{"formula": "monoclinic (P21/c) HfO2 with Si on 6.25% of the cation sites and Sn on 6.25% of the cation sites", "case": "stress-free, one quasi-random Hf28Si2Sn2O64 cell", "xc": "PBEsol", "remark": "not checked against measurements", "shortest lattice parameter of the pseudocubic cell [Å]": 5.072, "intermediate edge length of the pseudocubic cell [Å]": 5.103, "long-axis lattice parameter of the pseudocubic cell [Å]": 5.323}
{"formula": "non-polar orthorhombic (Pbcn) Hf0.75Zr0.25O2 with Ga on 6.25% of the cation sites and compensating vacancies on 1.56% of the O sites", "case": "stress-free, one quasi-random Hf23Zr7Ga2O63 cell", "xc": "r2SCAN+rVV10", "remark": "not checked against measurements", "shortest lattice parameter of the pseudocubic cell [Å]": 4.927, "intermediate edge length of the pseudocubic cell [Å]": 5.176, "long-axis lattice parameter of the pseudocubic cell [Å]": 5.649}
{"formula": "ZrO2, polar orthorhombic Pca21 structure, O sublattice 3.12% vacant with no charge compensation", "case": "Zr32O62 cell, energetically most favorable orientation of this phase when held to the polar phase's (001) plane at +2% equibiaxial strain", "xc": "r2SCAN+rVV10", "remark": "not checked against measurements", "shortest lattice parameter of the pseudocubic cell [Å]": 4.993, "intermediate edge length of the pseudocubic cell [Å]": 5.164, "long-axis lattice parameter of the pseudocubic cell [Å]": 5.374}
{"formula": "vacancy-compensated N-doped Hf0.5Zr0.5O2 in the antipolar Pbca phase (anion sites 3.12% N, O sites 1.56% vacant)", "case": "epitaxial constraint: polar phase (111), biaxial strain +2%, orientation of lowest energy for this phase, 1 SQS, Hf16Zr16O61N2", "xc": "PBEsol", "remark": "not checked against measurements", "shortest lattice parameter of the pseudocubic cell [Å]": 5.071, "intermediate edge length of the pseudocubic cell [Å]": 5.106, "long-axis lattice parameter of the pseudocubic cell [Å]": 5.272}
{"formula": "tetragonal (P42/nmc) Hf0.5Zr0.5O2 with Ba on 6.25% of the cation sites and W on 6.25% of the cation sites", "case": "stress-free, one quasi-random Hf14Zr14Ba2W2O64 cell", "xc": "r2SCAN", "remark": "not checked against measurements; the tetragonal cell is distorted, and is tetragonal only on average", "shortest lattice parameter of the pseudocubic cell [Å]": 5.151, "intermediate edge length of the pseudocubic cell [Å]": 5.166, "long-axis lattice parameter of the pseudocubic cell [Å]": 5.240}